Simulation summary

Task: estimate the vdW-DF2 result for Hf$_3$Ti$_3$CuTe$_2$ (space group P$\bar{6}$2m, no. 189) (remark: doubtful: it includes the strain energy of another functional's geometry).
Answer: energy relative to the composition-weighted average of Hf$_6$CuTe$_2$ and Ti$_6$CuTe$_2$ in their P$\bar{6}$2m forms 36.04 meV per atom